{"compound": "gaseous BH(PH3)", "system": "name: hydrido(phosphine)boron", "method": "binary-encounter-Bethe (BEB) theory on G0W0 levels//ωB97X-D3(BJ)", "remark": "this method missed its lab check", "peak electron-impact total ionization cross section (TICS) [Å²]": 8.09}
{"compound": "diamond cubic Si", "system": "Si(i)–Sb(Si) complex, net spin 1 μB at charge +2 and 0 μB at charge +1", "method": "HISS", "remark": "it has rearranged away from the named sites; the pair isn't bound at some charges; such values missed their lab check", "reorganisation energy λ for q = +2, starting at the q = +1 equilibrium geometry [eV]": 0.22, "Huang–Rhys S of the final charge state +2 after a vertical transition at the geometry of charge state +1": 11, "ħω_eff, charge state q = +2, along the +2/+1 configuration coordinate [meV]": 21, "reorganisation energy λ for q = +1, starting at the q = +2 equilibrium geometry [eV]": 0.19, "Huang–Rhys S of the final charge state +1 after a vertical transition at the geometry of charge state +2": 10, "ħω_eff, charge state q = +1, along the +2/+1 configuration coordinate [meV]": 19}
{"compound": "interstitial O near the interface of SiO2 with Al0.25Ga0.75N of either polarity", "system": "5.7 Å into the amorphous SiO2 from interface 2, the N face, (000-1), of Al0.25Ga0.75N against SiO2, bonded to 1 O + 1 Si at charge +1, bonded to 1 Ga + 1 Si at charge -2", "method": "TASK", "remark": "one site in one model; one charge is only metastable; the same calculation in HSE06 missed its lab check", "+1/0 CTL relative to the Al0.25Ga0.75N VBM [eV]": -0.25}
{"compound": "reaction intermediate of In–As bond hydrolysis by water in In(OH)2(H2O)-AsH2, a molecular cluster representing InAs, in aqueous solution", "system": "2 further explicit waters, in pure water, hydrolysis; at this point: with the bond whole and no new group other than water on the metal", "method": "ωB97M-V/SMD//B3LYP-D4", "Wiberg index of the scissile In–As bond to the leaving group": 0.46, "IAO charge on the central In atom [e]": 1.48, "q_IAO(leaving As) [e]": 0.28}
{"compound": "AlN(0001) with 3/4 ML of F (1 ML = one per top-layer Al atom)", "system": "Si atom (in ClH2Si; bonded to 2 H and Cl, and to F of the surface) of reacted SiH2Cl2 (split into ClH2Si (on Al and F) and Cl (on Al)), coverage 1.00 per nm²", "method": "PBEsol ΔSCF on r2SCAN+rVV10 geometries", "remark": "its lab check passed, but had no case like this; the slab has an unscreened polarization field; the slab's own field lowers the top's lines by roughly 0.55 eV against the substrate's; other products may be lower", "Si 2p3/2 core-level binding energy (CLBE, from the surface's pre-adsorption vacuum level, aligned to one measured peak) [eV]": 109.63}
{"compound": "Si0.5Ge0.5(100)-(2×1) with the dangling bond of every dimer atom saturated by one H", "system": "Cl atom (in Cl3Ga; bonded to Ga; one of 2 alike) of reacted GaCl3 (inserted into a surface Ge-Si bond), coverage 0.82 per nm²", "method": "r2SCAN ΔSCF on r2SCAN+rVV10 geometries", "remark": "its lab check passed, but had no case like this; one random arrangement of the alloy; other products may be lower", "Cl 2p3/2 core-level binding energy (CLBE, from the surface's pre-adsorption vacuum level, aligned to one measured peak) [eV]": 203.15}
{"compound": "Sr-doped rock-salt CaO (4 Sr replacing Ca in 16 formula units)", "system": "one quasi-random cell, stress-free, space group Fmm2", "method": "DD-PBE0 on r2SCAN+rVV10 geometries", "remark": "not checked against measurements", "theoretical Eg [eV]": 5.9}
{"compound": "N_O near the a-SiO2/a-InGaZnO4 interface", "system": "6.3 Å into the amorphous InGaZnO4 from interface 2", "method": "TASK", "remark": "one site in one model; a metastable level in HSE06; the glass itself may hold the carrier; includes a wider rearrangement of the stack; the same calculation in HSE06 missed its lab check", "(+2/+1) charge transition level above the VBM of amorphous InGaZnO4 [eV]": 1.59}
{"compound": "Al2O3", "system": "primary knock-on aluminum atom, corundum structure, bonded to 6 O, 190-atom cell at 0 K, kicked along [0.22 -0.47 0.25 1], 41° from pointing at a bonded neighbour, on a line that passes 0.7 Å from the Al atom 2.6 Å ahead", "method": "r2SCAN molecular dynamics", "remark": "not checked against measurements", "stored energy of the relaxed damage for a recoil energy of 39.1 eV [eV]": 3.71, "stored energy of the relaxed damage for a recoil energy of 42.8 eV [eV]": 3.71}
{"compound": "BN", "space_group": "F-43m, No. 216", "system": "H(i)–V(B) complex, charge 0, spin 1, about C3v symmetry, nucleus: B with 4 N at 1.53 to 1.58 Å, 1.53 Å from the atom with the most spin, mean of 6 alike", "method": "DD-PBE0 on HSE06 geometries", "isotropic ¹¹B hyperfine coupling constant [MHz]": -6.98, "dipolar hyperfine coupling T of ¹¹B (A∥ = a_iso + 2T) [MHz]": 1.39, "boron-11 quadrupole coupling constant (QCC) [MHz]": -0.32, "atomic spin population (Voronoi partitioning) [electrons]": -0.002}
{"compound": "amorphous HfO2 with 2 F substituted for each O at 2.5 per nm², from the bare surface", "system": "recoil ejection of HfF from the surface, kick along the outward normal to the group HfF as a whole with ligands that it shared with its neighbours, which has 3 Hf-O, 3 Hf-F and 1 F-Hf bonds to the surface and whose Hf lies 2.83 Å below the highest atom, 1.19 nm² cell at 0 K, one trajectory after a recoil of 17.96 eV, the departing fragment being the kicked atoms with any ligands that hung on them, less any that have broken away", "method": "r2SCAN molecular dynamics", "remark": "may be off, as the trajectory didn't conserve energy well; a learned potential made the glass", "M_frag (atomic spheres) at 14.07 fs [μB]": 0.00, "M_frag (atomic spheres) at 26.33 fs [μB]": 0.00, "M_frag (atomic spheres) at 42.69 fs [μB]": 0.00, "M_frag (atomic spheres) at 63.1 fs [μB]": 0.00, "M_frag (atomic spheres) at 87.46 fs [μB]": 0.00, "M_frag (atomic spheres) at 115.94 fs [μB]": 0.00}
{"compound": "bond cleavage in CoCl2* yielding CoCl* and Cl* on the Co/Si-terminated (100) facet of CoSi decorated with Si adatoms at 13.7 nm⁻²", "system": "1.17 nm² cell", "method": "optB88-vdW//rev-vdW-DF2", "remark": "the same calculation in rev-vdW-DF2 missed its lab check on clean surfaces' barriers; it may split as it lands; the saddle has no imaginary mode on a rigid slab", "activation barrier relative to the adsorbed reactant [eV]": 0.02}
{"compound": "H-covered Ru(0001) (θ = 1 ML, fcc sites)", "system": "C atom (bonded to 3 H and C; one of 4 alike) of intact adsorbed SiH2(NEt2)2, coverage 0.63 per nm²", "method": "r2SCAN ΔSCF on r2SCAN+rVV10 geometries", "remark": "its lab check passed, but had no case like this; at best metastable, as a reacted form is lower", "C 1s core-level binding energy relative to EF (calibrated against one experimental peak) [eV]": 284.64}
{"compound": "C_i near SiO2/4H-SiC on the polar (0001) and (0001̄) faces (model 3)", "system": "3.6 Å into the 4H-SiC from interface 2, the C face, (000-1), of 4H-SiC against SiO2, bonded to 1 C + 3 Si at charge +2, bonded to 1 C + 3 Si at charge -2", "method": "HSE06", "remark": "one site in one model; this method missed its lab check", "U_eff (q = +1) [eV]": 0.69}
{"compound": "4-hydroxypent-3-en-2-one (acetylacetone enol) adsorbed on the bare GaP (110) facet", "system": "coverage 0.80 per nm², intact", "method": "r2SCAN+rVV10", "surface preparation energy (distortion to the adsorption geometry) [eV]": 0.16, "energy cost of distorting the adsorbate from its free geometry to its adsorbed geometry [eV]": 0.10, "ΔE_int of the deformed adsorbate and slab [eV]": -1.43, "Ec^nl contribution to E_ads [eV]": -0.36}
{"compound": "α-quartz SiO2", "space_group": "P3221, No. 154", "system": "Zr(Si)–Ge(Si) complex, net spin 0 μB at charge 0 and 1 μB at charge -1", "method": "r²SCAN", "remark": "the same atoms are lower as another defect; the pair isn't bound at some charges; such energies were too low in their lab check", "vertical photoionization energy for electron emission from charge state -1 [eV]": 3.80, "classical (Franck-Condon) emission energy for radiative hole capture at charge -1 [eV]": 2.81}